monoclinic Ta3Nb3C2N4 (C2, monoclinic); DFT (PBE); N–neighbour distance averaged over the 5 closest atoms: 2.166 Å; C–neighbour distance averaged over the 5 closest atoms: 2.166 Å